| compound | symmetry | system | functional | remark | result |
|---|---|---|---|---|---|
| zinc silicate phase III | - | Al dopant on a Si site | HSE06 | further charges may be stable | transition level ε(-/0) measured from the VBM 1.32 eV; transition level ε(-/0) measured down from the CBM 3.38 eV |
| AlO6SbSn | P-31c | antisite Al on the Sn sublattice | r2SCAN with HSE06 band edges | further charges may be stable | transition level ε(-/0) measured from the VBM 1.42 eV; transition level ε(-/0) measured down from the CBM 2.15 eV |
| anatase titania | - | Al interstitial | r2SCAN with HSE06 band edges | further charges may be stable | transition level ε(2+/3+) measured from the VBM 3.60 eV; transition level ε(2+/3+) measured down from the CBM 0.04 eV; transition level ε(+/2+) measured down from the CBM 0.02 eV; transition level ε(0/+) measured down from the CBM 0.00 eV |
| MoSeS | P-3m1 | Se vacancy | HSE06 | - | transition level ε(-/0) measured from the VBM 0.77 eV; transition level ε(-/0) measured down from the CBM 0.49 eV |
| double perovskite calcium magnesium tungstate | - | N dopant on an O site, Wyck. 4e, frac. coords [0.26, 0.72, 0.45] | r2SCAN with HSE06 band edges | further charges may be stable | transition level ε(2+/3+) measured from the VBM 1.10 eV; transition level ε(2+/3+) measured down from the CBM 3.75 eV; transition level ε(0/2+) measured from the VBM 1.89 eV; transition level ε(0/2+) measured down from the CBM 2.96 eV; transition level ε(-/0) measured from the VBM 1.97 eV; transition level ε(-/0) measured down from the CBM 2.88 eV |
| KP3Si2 | C2/c | K self-interstitial | DD-RSH-CAM | - | transition level ε(0/+) measured from the VBM 1.86 eV; transition level ε(0/+) measured down from the CBM 0.04 eV |
| ordered Ga0.25Al1.75O3 | R-3 | Ga self-interstitial | r2SCAN with HSE06 band edges | - | transition level ε(+/3+) measured from the VBM 4.95 eV; transition level ε(+/3+) measured down from the CBM 2.45 eV; transition level ε(-/+) measured from the VBM 5.67 eV; transition level ε(-/+) measured down from the CBM 1.73 eV |
| Bi12GeO20 | I23 | antisite Ge on the Bi sublattice | r2SCAN with HSE06 band edges | - | transition level ε(-/+) measured from the VBM 2.28 eV; transition level ε(-/+) measured down from the CBM 1.35 eV |
| BaAl2Te4 | P4/nbm | N on Te's site | r2SCAN+rVV10 with HSE06 band edges | further charges may be stable | transition level ε(-/0) measured from the VBM 0.60 eV; transition level ε(-/0) measured down from the CBM 1.65 eV |
| half-Heusler PtSbSc | F-43m | Se dopant on a Sb site | r2SCAN with HSE06 band edges | further charges may be stable | transition level ε(0/+) measured from the VBM 0.90 eV; transition level ε(0/+) measured down from the CBM 0.04 eV |
| zinc gallium aluminum oxide (ZnGaAlO4) | Imma | O vacancy, 8i site at (0.23, 0.25, 0.02) | r2SCAN with HSE06 band edges | further charges may be stable | transition level ε(+/2+) measured from the VBM 2.90 eV; transition level ε(+/2+) measured down from the CBM 2.20 eV; transition level ε(0/+) measured from the VBM 2.93 eV; transition level ε(0/+) measured down from the CBM 2.17 eV |
| ordered Hf0.5Zr0.5O2 | Pc | hafnium–oxygen divacancy, long-range-ordered alloy | HSE06 | the host may rearrange around v_Hf–v_O(+2); a lower state of v_Hf–v_O(+2) may be missing; the host may rearrange around v_Hf–v_O(+1) | transition level ε(+/2+) measured from the VBM 1.29 eV; transition level ε(+/2+) measured down from the CBM 4.29 eV |
| Ga2S2Te | Cc | antisite S on the Ga sublattice, position 4a, x/a = 0, y/b = 0.07, z/c = 0 | HSE06 | further charges may be stable | transition level ε(0/+) measured from the VBM 0.78 eV; transition level ε(0/+) measured down from the CBM 1.75 eV; transition level ε(-/0) measured from the VBM 1.14 eV; transition level ε(-/0) measured down from the CBM 1.39 eV; transition level ε(3-/-) measured from the VBM 1.91 eV; transition level ε(3-/-) measured down from the CBM 0.62 eV |
| Al3As2CuSe2 | P-4m2 | antisite Al on the Cu sublattice | r2SCAN with HSE06 band edges | further charges may be stable | transition level ε(0/2+) measured from the VBM 1.52 eV; transition level ε(0/2+) measured down from the CBM 0.51 eV |
| titanium tin oxide (Ti2SnO6) | P-31m | Al dopant on a Ti site | r2SCAN with HSE06 band edges | further charges may be stable | transition level ε(-/0) measured from the VBM 0.85 eV; transition level ε(-/0) measured down from the CBM 2.62 eV |
| strontium indium tantalum oxide (Sr2InTaO6) | I4/m | Ti dopant on a Ta site | HSE06 | further charges may be stable; The perfect crystal gains by a distortion that a defect or a carrier set off in another calculation, so it is probably unstable at 0 K, and these numbers are for the undistorted form | transition level ε(-/+) measured from the VBM 1.19 eV; transition level ε(-/+) measured down from the CBM 4.71 eV; transition level ε(2-/-) measured from the VBM 5.01 eV; transition level ε(2-/-) measured down from the CBM 0.88 eV |